Simulation summary

Q: What does DFT-HSE06 give for the (010) surface of MnMgF4 [C2/c] (10.8 Å film)?
A: The electron affinity χ is 2.50 eV.

Task: estimate the DFT-r2SCAN result for the (110) surface of Ni2Pt5Co2Fe [P2/m] (6.9 Å film).
Answer: E_surf 2.18 J m⁻²

Task: estimate the DFT-r2SCAN result for the (100) surface of Cu8Ir [I4/mmm] (7.6 Å film).
Answer: E_vac − EF 4.45 eV

Task: estimate the SevenNet-0 (machine-learned potential) result for Zn20Fe2Zr [Fd-3m].
Answer: longitudinal sound velocity vl (polycrystalline) 4.250 km s⁻¹, speed of sound (shear waves, polycrystal) 1.874 km s⁻¹ and θD from elastic constants 257.0 K

Q: What does HISS give for Al4V5 [I4/mmm]?
A: The DOS within ~0.2 eV of EF is 0.345 states/eV per atom.

Task: estimate the DFT (LDA) result for C substituting for S (4-fold site) in Bi2OS2 [P4/nmm] (25% C) (remark: doubtful: the moment doesn't fit the electron count, so bands are partly filled on this k-mesh).
Answer: net magnetic moment of the simulation cell (spin only) 1.278 Bohr magnetons and maximum spin magnetic moment on a single atom 0.630 Bohr magnetons

Task: estimate the DFT (LDA) result for the (010) surface of In2Sn5 [Immm] (11.2 Å film) (remark: doubtful).
Answer: DOS within ~0.2 eV of EF 0.513 states/eV per atom

Task: estimate the DFT-PBEsol result for the F_i^× defect in Nb4VO12 [P1] (34-atom cell).
Answer: maximum host-atom displacement 1.204 Å

Q: What does DFT-HSE06 give for the (110) surface of AlNi2Mg [P4/mmm] (6.1 Å film)?
A: The calculated band gap is 0.00 eV.

Task: estimate the r2SCAN+D3(BJ) result for the Se_Nb defect in 2H-NbS2 (1 in 8).
Answer: substitution energy E_sub 4.99 eV

Q: What does DFT-PBEsol give for Al3Pd2Sc3Si [P31m]?
A: The DOS within ~0.4 eV of EF is 0.487 states/eV per atom.

Task: estimate the DFT-PBEsol result for the (100) surface of GaIrSc [Pnma] (9.5 Å film).
Answer: DOS within ~0.2 eV of EF 0.652 states/eV per atom

Q: What does DFT-PBEsol give for Mg substituting for Zn (site 2 of 2) in CaZn [P63/mmc] (1 in 16)?
A: The substitution energy E_sub is 0.75 eV.

Task: estimate the MACE-MPA-0 (machine-learned potential) result for the Zr_Ga defect in GaCr2C MAX phase (1 in 8).
Answer: substitution energy E_sub -0.27 eV

Task: estimate the r2SCAN+SOC result for the Zr_i^× defect in In2Pd4ZrHf [P-6m2] (32-atom cell).
Answer: DOS within ~0.4 eV of EF 0.505 states/eV per atom

Task: estimate the DFT-r2SCAN result for Ga12AuPd11Mg6Ca6 [P31m].
Answer: lattice parameter along the a axis 7.591 Å and length of lattice vector c 13.79 Å